With r2SCAN, we obtain for KIr2B2 (I4/mmm) a modulus of elasticity in shear of 44 GPa and a Young modulus of 110 GPa. Calculations on Pb2O3 (R3c) with G0W0 with spin-orbit coupling yield a calculated band-gap energy of 1.44 eV. With r2SCAN, we obtain for a (10-1) slab of monoclinic Ca7Ta16TeO48 (Cm) a surface energy per unit area of 1.19 J m⁻². With r²SCAN+rVV10, we obtain for monoclinic BiAsO3 (P2_1/c) a theoretical density of 7.38 g/cm^3, an energy relative to competing phases of -42 meV per atom and a cohesive energy per atom of 4.23 eV atom⁻¹. Calculations on orthorhombic Mg19Cd5Te23 (Amm2) with r²SCAN+rVV10 yield an average volume per atom of 33.3 Å3/atom. With r2SCAN, we obtain for triclinic V2Mo4O17 (P-1) an incompressibility of 94 GPa. Calculations on monoclinic Na2B5C2N3 (C2/c) with r2SCAN yield a theoretical density of 2.11 g/cm^3, an energy relative to competing phases of -4 meV per atom and a cohesive energy per atom of 6.02 eV atom⁻¹. With r2SCAN, we obtain for a (110) slab of cubic PdPtIn2 (Fm-3m) a work function of 4.59 eV. With r²SCAN+rVV10, we obtain for a neutral Cd vacancy in Hg4Cd5ZnTe2S8 (C2) a total magnetic moment change ΔM upon vacancy formation of 0.00 μB. With r²SCAN+U, we obtain for tetragonal Mg2MoO4 (P4_122) an average volume per atom of 11.3 Å3/atom. Calculations on HeHf18 (P-6m2) (no spin) with r2SCAN yield a formation energy from the elements of 0.15 eV atom⁻¹. Calculations on trigonal K2Na4Ba3O6 (P-3m1) with G0W0@r²SCAN yield a calculated Eg^QP (G₀W₀) of 4.43 eV. Calculations on tetragonal Ir9Zn5GaSi3 (P4mm) with r2SCAN yield a modulus of elasticity in shear of 87 GPa and a Young modulus of 233 GPa. With r2SCAN, we obtain for orthorhombic SrLaYO4 (Pnma) an incompressibility of 106 GPa. Calculations on Fe2TaAl (I4/mmm) with r2SCAN yield a formation energy from the elements of -0.27 eV atom⁻¹. Calculations on WSi2 (Fddd) with r2SCAN yield an area-averaged γ of the equilibrium crystal shape (ECS) of 2.32 J m⁻², an area fraction of the dominant facet family in the Wulff shape of 26 %, a flatness of the equilibrium crystal habit of 1.01, an elongation of the crystal's equilibrium form of 1.06, a sphericity of the Wulff shape of 0.96 and a ΔEf (5 nm particle) of -0.044 eV atom⁻¹.